{"formula": "α-cristobalite SiO2(101) slab with single (Q3) silanols at a coverage of 4.9 nm⁻²", "case": "surface O atom (bonded to H and Si, and to Ga of the adsorbate; donating an H bond to O; 0.1 Å below the adsorbate-free surface's top heavy atom) beside the adsorbed product of the step O-GaCl2* + Sb(SiMe3)3 → O-GaCl(Sb(SiMe3)2)* + SiMe3Cl (earlier: GaCl3 monomer binds at O-H and loses Cl as HCl), at a coverage of 0.61/nm²", "xc": "HSE06 ΔSCF on r2SCAN+rVV10 geometries", "remark": "its lab check passed, but had no case like this; the product may have lower forms; less sure, as electrons probably drifted into a level that the hole pulls down", "core-level O 1s binding energy (from the vacuum level of the adsorbate-free surface, calibrated to one measured line) [eV]": 539.19, "core-level O 1s binding-energy shift (relative to the substrate's own line) [eV]": 1.24}
{"formula": "bare Cu(111)", "case": "O atom (bonded to C and Si, and to Cu of the surface; one of 2 alike) of intact adsorbed Si(OMe)4, coverage 1.14 per nm²", "xc": "PBEsol ΔSCF on r2SCAN+rVV10 geometries", "remark": "its lab check passed, but had no case like this", "core-level O 1s binding energy (from the Fermi level, calibrated to one measured line) [eV]": 532.92}
{"formula": "OH/H-terminated GaAs(110) (one OH on each top-layer Ga, one H on each top-layer As)", "case": "surface O atom (bonded to Ga, and to Si of the adsorbate; level with the adsorbate-free surface's top heavy atom) beside the adsorbed product of the step O-H* + Si2Cl6 → O-Si(SiCl3)Cl2* + HCl (SiCl3 = trichlorosilyl), at a coverage of 0.74/nm²", "xc": "r2SCAN ΔSCF on r2SCAN+rVV10 geometries", "remark": "its lab check passed, but had no case like this; the surface is metastable, as it has a lower form; the product may have lower forms", "core-level O 1s binding energy (from the vacuum level of the adsorbate-free surface, calibrated to one measured line) [eV]": 535.91}
{"formula": "bare C54-phase TiSi2(001)", "case": "O atom (bonded to C, and to Ti of the surface) of intact adsorbed Mo(CO)6, at a coverage of 0.64/nm²", "xc": "PBEsol ΔSCF on r2SCAN+rVV10 geometries", "remark": "its lab check passed, but had no case like this; the thin slab distorts; the surface is metastable, as it has a lower form; at best metastable, as a reacted form is lower", "core-level O 1s binding energy (from the Fermi level, calibrated to one measured line) [eV]": 532.43}
{"formula": "OH/H-terminated AlN(10-10) (one OH on each top-layer Al, one H on each top-layer N)", "case": "surface O atom (bonded to Al, and to In of the adsorbate; accepting an H bond from N, accepting an H bond from O; level with the adsorbate-free surface's top heavy atom) beside the adsorbed product of the step O-H* + InMe3 → O-InMe2* + CH4, at a coverage of 1.08/nm²", "xc": "PBEsol ΔSCF on r2SCAN+rVV10 geometries", "remark": "its lab check passed, but had no case like this; the surface is metastable, as it has a lower form; the product may have lower forms", "core-level O 1s binding energy (from the vacuum level of the adsorbate-free surface, calibrated to one measured line) [eV]": 534.19}
{"formula": "amorphous Al2O3 surface with OH at an areal density of 7.2 nm⁻²", "case": "surface O atom (bonded to H and Al, and to Zr of the adsorbate; 0.5 Å below the adsorbate-free surface's top heavy atom) beside reacted ZrCp(NMe2)3 (turned into C11H24N3Zr (with H from the slab, on O)), at a coverage of 0.45/nm²", "xc": "HSE06 ΔSCF on r2SCAN+rVV10 geometries", "remark": "its lab check passed, but had no case like this; one small patch, and a learned potential made the glass; the surface is metastable, as it has a lower form; other products may be lower", "core-level O 1s binding energy (from the vacuum level of the adsorbate-free surface, calibrated to one measured line) [eV]": 537.11, "core-level O 1s binding-energy shift (relative to the substrate's own line) [eV]": 1.12}
{"formula": "bare monoclinic ZrO2(-111)", "case": "O atom (bonded to H and O; donating an H bond to O) of intact adsorbed H2O2, coverage 0.75 per nm²", "xc": "HSE06 ΔSCF on r2SCAN+rVV10 geometries", "remark": "its lab check passed, but had no case like this; at best metastable, as a reacted form is lower; less sure, as electrons probably drifted into a level that the hole pulls down", "core-level O 1s binding energy (from the vacuum level of the adsorbate-free surface, calibrated to one measured line) [eV]": 538.31, "core-level O 1s binding-energy shift (relative to the substrate's own line) [eV]": 3.13}
{"formula": "fluorinated bixbyite Y2O3(111), with 3.1 bridging F per nm²", "case": "O atom (in ClMoO2; bonded to Mo) of reacted MoO2Cl2 (split into ClMoO2 (on O and Y) and Cl (on Y)), coverage 0.52 per nm²", "xc": "r2SCAN ΔSCF on r2SCAN+rVV10 geometries", "remark": "its lab check passed, but had no case like this; other products may be lower; less sure, as electrons probably drifted into a level that the hole pulls down", "core-level O 1s binding energy (from the vacuum level of the adsorbate-free surface, calibrated to one measured line) [eV]": 536.28, "core-level O 1s binding-energy shift (relative to the substrate's own line) [eV]": 2.31, "final-state (screening) part of the O 1s shift (relative to the substrate's own line) [eV]": -0.09}